DFT results

| compound | symmetry | theory | enthalpy of formation [eV per atom] |
|---|---|---|---|
| Hf4Nb3WC6 | No. 1 | PET-OMAD-S (machine-learned potential) | -0.8 |